First-principles data

Cs4BiTaBr12 [P-3m1] | GGA-PBEsol | formation enthalpy: -1.45 eV per atom
tetragonal CaYGaO₄ [I4mm] | DFT-LDA (remark: doubtful: it includes the strain energy of another functional's geometry) | formation enthalpy: -3.05 eV per atom
cubic ordered Ta₀.₅Nb₀.₅Mo₂ [F4̄3m] | WC (remark: doubtful: it includes the strain energy of another functional's geometry) | formation enthalpy: 0.07 eV per atom
MnPtNiGe [F-43m] | MACE-MPA-0 (machine-learned potential) | formation enthalpy: -0.25 eV per atom
YAlO3 [Imma] | r²SCAN | formation enthalpy: -3.68 eV per atom [lab value: YAlO3 (perovskite, Pnma): formation enthalpy = -1813.4 kJ/mol (298 K)]
hexagonal AlBP₂ [P6̄m2] | DFT-LDA | formation enthalpy: 0.48 eV per atom
In4Sb3P [P-43m] | r²SCAN | formation enthalpy: -0.24 eV per atom
tetragonal GeZrTa₂O₈ [P4̄m2] | MACE-MPA-0 (machine-learned potential) | formation enthalpy: -2.67 eV per atom
cubic ordered Ge₀.₅Si₀.₅O₂ [F4̄3m] | GGA-PBE | formation enthalpy: -2.10 eV per atom
orthorhombic YInN₂ [Imm2] | GGA-PBE | formation enthalpy: -0.67 eV per atom
Ca2HfZrO6 [Fm-3m] | SevenNet-0 (machine-learned potential) | formation enthalpy: -3.19 eV per atom
chalcopyrite AgInSe2 [I-42d] | GGA-PBEsol | formation enthalpy: -0.37 eV per atom [lab value: formation enthalpy = -241.8 kJ/mol]
tetragonal MgSnN₂ [P4̄m2] | r2SCAN+D3(BJ) (remark: doubtful: it includes the strain energy of another functional's geometry) | formation enthalpy: -0.52 eV per atom
Au3In4Sn2 [P-3m1] | GGA-PBE (remark: doubtful: it includes the strain energy of another functional's geometry) | formation enthalpy: -0.19 eV per atom
rhombohedral AgF₂H [R3̄m] | GGA-PBE | formation enthalpy: -1.31 eV per atom
orthorhombic Lu₅Fe₂C₇ [Cmmm] | GGA-PBE | formation enthalpy: -0.31 eV per atom
tetragonal ordered AlP₀.₄As₀.₄Sb₀.₂ [I4̄m2] | DFT-LDA | formation enthalpy: -0.42 eV per atom
trigonal InGaAlAs₃ [P3m1] | GGA-PBE | formation enthalpy: -0.33 eV per atom
rhombohedral Pd₄Ni₃Ga₇ [R3] | GGA-PBE | formation enthalpy: -0.47 eV per atom
ilmenite-type ZnSiO₃ | vdW-DF2 | formation enthalpy: -2.36 eV per atom [lab value: ZnSiO3 (phase not stated): formation enthalpy = -1260 kJ/mol (298 K)]
tetragonal NbAsO₅ [P4/nmm] | GGA-PBEsol | formation enthalpy: -1.99 eV per atom
monoclinic CoRh [C2/m] | MACE-MPA-0 (machine-learned potential) | formation enthalpy: 0.06 eV per atom
trigonal HfWN₂ [P3̄m1] | r2SCAN+rVV10 (remark: doubtful: it includes the strain energy of another functional's geometry) | formation enthalpy: -0.98 eV per atom
cubic PtPbSi [F4̄3m] | GGA-PBEsol | formation enthalpy: -0.06 eV per atom
hexagonal Li₂MgPb [P6₃/mmc] | GGA-PBEsol | formation enthalpy: -0.26 eV per atom
trigonal Cu₂CdGeO₄ [P3̄m1] | SevenNet-l3i5 (machine-learned potential) (remark: doubtful: it includes the strain energy of another functional's geometry) | formation enthalpy: -0.62 eV per atom
rhombohedral ordered ScIn₀.₅Al₀.₅O₃ [R3] | WC | formation enthalpy: -2.99 eV per atom
orthorhombic HfTi₂NbSi₄ [Pmmm] | PET-OMAD-S (machine-learned potential) | formation enthalpy: -0.53 eV per atom
Fe3PtNi8 [Pmmm] | GGA-PBE (remark: doubtful: it includes the strain energy of another functional's geometry) | formation enthalpy: -0.09 eV per atom
tetragonal SrSnHf₂O₆ [P4/mmm] | GGA-PBEsol (remark: doubtful) | formation enthalpy: -2.90 eV per atom
ZrTiSi2O8 [P321], P321 order with 100% unlike pairs | MACE-MPA-0 (machine-learned potential) | formation enthalpy: -3.05 eV per atom
Mn3Fe3Sn2 [P4mm] | RPBE (remark: doubtful: it includes the strain energy of another functional's geometry) | formation enthalpy: 0.14 eV per atom